Crystal  Space group  System  Functional  Calculated band gap [eV]
In2NiCo2  #160  -  r2SCAN+rVV10  0.00
Al3ScN4  #160  +1.5% biaxial strain in the (0001) plane  vdW-DF  3.18
In2B3N5  #119  at 2 GPa  DFT-r2SCAN  0.91
Zn3CdSSe2Te  P1  -  DFT-HSE06  2.08